Computed values

Calculations on CdMgGa2In2O8 (Cm, #8) with LDA yield an energy of mixing from InGaCdO4 and InGaMgO4 in the R3m structure of 5.762 meV/atom.